Computed values

Task: estimate the GGA-PBEsol result for SnLu2Se [R-3m].
Answer: formation energy from the elements -1.12 eV per atom